Mo3W deposited on a-SiO2
functional: DFT (r2SCAN)
remark: a learned potential made the glass
effective workfunction Φ_eff: 3.96 eV
separated-electrode WF: 4.06 eV
work of adhesion Wad for rigid separation: 1.72 J m-2

RbF(100) with an Au(100) overlayer, fit 2
functional: r²SCAN+rVV10
remark: this method failed a lab check: work of separation
work of separation (WoS): 0.352 J m-2

Fm-3m LaN(100) on P63/mmc MoS2(0001)
functional: r²SCAN+rVV10 with HSE06 band edges
valence band offset (LaN relative to MoS2): 0.623 eV
conduction band offset (LaN relative to MoS2): -0.181 eV

AuRu deposited on a-HfO2
functional: r²SCAN with HSE06 band edges
remark: a learned potential made the glass; doubtful
hole barrier height: 3.10 eV

GaGeTe(0001) with a Ta2C(0001) overlayer
functional: r²SCAN+rVV10
remark: this method failed a lab check: work of separation
work of separation (WoS): 1.42 J m-2

tetragonal PbTiO3(100)/Al4C3(0001) heterojunction
functional: r²SCAN+rVV10 with HSE06 band edges
valence band offset (PbTiO3 relative to Al4C3): -1.70 eV
conduction band offset (PbTiO3 relative to Al4C3): -0.985 eV

double-layer VOBr2
functional: r²SCAN+rVV10
remark: this method failed a lab check: normal stiffness
normal traction–separation stiffness: 45.2 GPa/nm

β-Ga1.75Al0.25O3–β-Al0.25In0.5Ga1.25O3 heterointerface, coherently strained to (010)-oriented β-Al0.75In0.5Ga0.75O3
functional: a dielectric-dependent hybrid + SOC
conduction band offset (β-Al0.25In0.5Ga1.25O3 relative to β-Ga1.75Al0.25O3): -0.428 eV
calculated energy gap of β-Ga1.75Al0.25O3: 5.06 eV
calculated energy gap of β-Al0.25In0.5Ga1.25O3: 4.56 eV

BaSi2O5(100) with a Gd2BiO2(101) overlayer
functional: r²SCAN+rVV10
shortest interatomic distance across the interface: 2.44 Å
potential step due to the interface dipole: 1.50 eV

R3m KNO3(11-20) on Fm-3m PbTe(100)
functional: r²SCAN+rVV10 with HSE06 band edges
valence band offset (KNO3 relative to PbTe): -3.25 eV
conduction band offset (KNO3 relative to PbTe): 1.42 eV

KYS2(10-14)/trigonal SiO2(10-10) heterojunction
functional: r²SCAN+rVV10 with HSE06 band edges
valence band offset (KYS2 relative to SiO2): 2.14 eV
conduction band offset (KYS2 relative to SiO2): -2.47 eV

Fm-3m Li2Se(110) on Pnma Sr3SiO(100)
functional: r²SCAN+rVV10
work of separation (WoS): 0.746 J m-2
shortest interatomic distance across the interface: 1.93 Å
potential step due to the interface dipole: 0.920 eV

YPtSb(110) with a CuInSe2(110) overlayer
functional: r²SCAN+rVV10
work of separation (WoS): 1.18 J m-2
shortest interatomic distance across the interface: 2.57 Å
potential step due to the interface dipole: 0.950 eV

CoAl(111) with a Pt2Te3(0001) overlayer, fit 3
functional: r²SCAN+rVV10
work of separation (WoS): 1.90 J m-2
shortest interatomic distance across the interface: 2.36 Å
Φ(Pt2Te3) − Φ(CoAl): 0.159 eV

SrCa2O3 [#164]
functional: hybrid DFT (HSE06)
Nv*K* (electrons, HSE06): 3.5
smallest principal electron effective mass (HSE06): 0.53 m0
HSE06 conduction-band effective mass in the heavy-mass direction: 0.58 m0
HSE06 minimum direct CB1–CB2 splitting near the CBM: 2.11 eV
assured Nv*K* for electrons (HSE06): 3.5
assured HSE06 electron DOS effective mass: 1.26 m0

Ta(110) on Ta2C(0001) (anti-CdI2 structure)
functional: r²SCAN+rVV10
interfacial cleavage energy: 5.80 J m-2
work of adhesion (capped at twice the metal surface energy): 5.72 J m-2
Young's contact angle: 0 degrees
interface spacing: 2.43 Å

corundum-structured Ga2O3(01−12)/Ir(111) interface
functional: r²SCAN+rVV10
remark: this method failed a lab check: a work of adhesion's change between two substrates
interfacial cleavage energy: 1.78 J m-2
work of adhesion (capped at twice the metal surface energy): 1.78 J m-2
Young's contact angle: 113 degrees

Hf3Ga deposited on a-Al2O3
functional: DFT (r2SCAN)
remark: a learned potential made the glass
separated-electrode WF: 3.62 eV
work of adhesion Wad for rigid separation: 2.74 J m-2

cubic CdS(110)/K2SO4(010) heterojunction
functional: r²SCAN+rVV10 with HSE06 band edges
valence band offset (CdS relative to K2SO4): 1.88 eV
conduction band offset (CdS relative to K2SO4): -3.59 eV

Fm-3m Ag(100) on P42/mnm ZnF2(110)
functional: r²SCAN+rVV10
remark: this method failed a lab check: work of separation
work of separation (WoS): 0.633 J m-2

Im-3m Ta(100) on I41/a ZrGeO4(001)
functional: r²SCAN+rVV10
shortest interatomic distance across the interface: 2.06 Å
potential step due to the interface dipole: 0.0889 eV

InSe(0001) (P6_3/mmc)/NbBO4(110) heterojunction
functional: r²SCAN+rVV10 with HSE06 band edges
valence band offset (InSe relative to NbBO4): 3.55 eV
conduction band offset (InSe relative to NbBO4): 0.370 eV

Pm-3m TmTl(100) on Fm-3m Co(100)
functional: r²SCAN+rVV10
work of separation (WoS): 3.41 J m-2
shortest interatomic distance across the interface: 2.41 Å
Φ(TmTl) − Φ(Co): -1.04 eV

CdSe–ZnTe heterointerface, coherently strained to (110)-oriented ZnTe
functional: HSE06 + SOC
conduction band offset (ZnTe relative to CdSe): 1.37 eV
valence band offset (CdSe relative to ZnTe): -0.760 eV
calculated energy gap of CdSe: 1.38 eV
calculated energy gap of ZnTe: 1.99 eV
observed: the interface of ZnTe with CdSe: valence band offset = 0.7 eV (ZnTe's edge is the higher, derived from conduction offset and gaps); the interface of ZnTe with CdSe (zincblende): conduction band offset = 1.22 eV (in size, film, type II alignment, x-ray photoelectron spectroscopy)